Simulation summary

LDA (VWN) predicts that WIrTiAl (F-43m) has a density of states within about 0.2 eV of the Fermi level of 1.320 states/eV per atom, a mean Fermi velocity of 2.911 10⁵ m/s and a largest spin moment on one atom of 0.000 μB.